DFT results

the reaction Ru(chd)(CO)3* + O* → Ru(chd)(CO)2* + CO2* on Ru(0001) precovered with 5.0 O per nm² (1.59 nm² cell, chd: 1,3-cyclohexadiene) was studied in RPBE//rev-vdW-DF2 (remark: the barrier may be too low, as DFT didn't follow the whole path; DFT didn't follow the whole path), where its activation barrier from the separately adsorbed reactants equals 1.60 eV.

the conversion of adsorbed MoF<sub>2</sub> and adsorbed hydrogen into adsorbed MoF and adsorbed HF on Mo(321) was studied in RPBE//rev-vdW-DF2 (remark: the path may rise further; only an estimate, as no saddle converged), where its activation barrier from the separately adsorbed reactants equals 2.23 eV.